First-principles data

Formula	Symmetry	Case	Theory	Remark	Ionization potential (IP) [eV]
In2SeS	R3m, No. 160	isolated sheet, 2 layers	PBE+D3(BJ)	doubtful	5.69
InS	-	isolated sheet	MS2	-	6.60
PbSnSeS	-	sheet	GGA-PBE	doubtful	4.16
HgZn2Se3	Imm2	(100) surface, 6.1 Å film	PBE+D3(BJ)	-	5.51
BiSbTe3	P21/m, No. 11	isolated sheet, 2 layers	r²SCAN+rVV10	-	4.92
GeZrO4	Cmmm, No. 65	(100) surface, 6.6 Å film	GGA-PBEsol	-	7.92
Cu2GaAlO4	P-3m1, No. 164	(11-20) surface, 4.4 Å film	GGA-PBE	-	4.54
GdYBr6	C2, No. 5	isolated sheet, 2 layers	PBE+D3(BJ)	-	7.39